Calculated properties

formula & space group & case & theory & remark & result \\
\hline
IrPt$_{3}$Ge$_{2}$Si$_{2}$ & Pm & As$_{\mathrm{Ge}}$ center (next to 2 Ge, 1 Ir and 5 Pt), doped with 12.5% arsenic & DFT (PBE) & - & length of lattice vector a 5.631 Å; length of lattice vector b 3.665 Å; c 6.152 Å; mean dopant–neighbour distance over the 8 closest atoms 2.715 Å; change in average atomic volume 0.423 % \\
Li4Cl3Br & Cmmm & neutral Li vacancy (next to 1 Br and 5 Cl), 32-atom cell & DFT (PBE) & doubtful: the moment doesn't fit the electron count, so bands are partly filled on this k-mesh & theoretical widest band gap in the vicinity of the Fermi level 5.589 eV; theoretical energy gap between occupied and unoccupied states 0.000 eV \\